DFT results

With r2SCAN+rVV10, we obtain for rutile TiO2 with 2 Al for Ti and 1 O vacancy in 8 formula units (lowest arrangement found, (101) film clamped to the lattice of SnO2, space group P1) (remark: not checked against measurements; the film keeps a shear from its dopants' order) an in-plane epitaxial strain applied through basal lattice constant a (positive for tension) of 4.71 % and an ε$_{in}$-plane imposed through lattice constant c (tensile strain positive) of 8.37 %.